When S at a vacancy trap site in Ta (Im-3m) (S coordinated by 5 Ta) is calculated with r2SCAN meta-GGA, the lowest of the three local vibrational mode energies of S (host atoms fixed) is 22 meV, the energy quantum of the second-highest of the three localised sulfur vibrations with the host held fixed is 29 meV and the highest vibrational mode energy ħω of S (host atoms fixed) is 29 meV.
When S bound to the Mo vacancy in Mo3Si (Pm-3n) (sulfur with 6 Mo and 3 Si in its coordination shell) is calculated with r2SCAN meta-GGA, the lowest of the three local vibrational mode energies of S (host atoms fixed) is 17 meV, the energy quantum of the second-highest of the three localised sulfur vibrations with the host held fixed is 38 meV and the highest vibrational mode energy ħω of S (host atoms fixed) is 45 meV.